Computed values

| Formula | Symmetry | Functional | Energy at which direct absorption first reaches 1 per micrometre [eV] | Calculated energy difference ΔE (absorption onset minus band gap) [eV] | Energy at which direct absorption first reaches 10 per micrometre [eV] | Optical absorption coefficient for vertical transitions at a wavelength of 589 nm [per μm] | Limiting efficiency of a 0.5-micrometre-thick solar cell based on the direct absorption spectrum [%] |
|---|---|---|---|---|---|---|---|
| Na2SbF5 | P212121 | r2SCAN shifted to the HSE06 gap | 6.29 | 0.04 | 6.47 | 0.00 | 0.0 |
| triclinic Ba3Nb2O2(PO4)4 | No. 2 | r2SCAN shifted to the HSE06 gap | 4.95 | 0.05 | 5.65 | 0.00 | 0.0 |
| Pb3(AsO4)2 | P21/c | r2SCAN shifted to the HSE06 gap | 4.76 | 0.04 | 4.84 | 0.00 | 0.0 |
| monoclinic LiIr(SO4)2 | No. 12 | r2SCAN shifted to the HSE06 gap | 4.07 | 0.43 | 6.02 | 0.00 | 0.1 |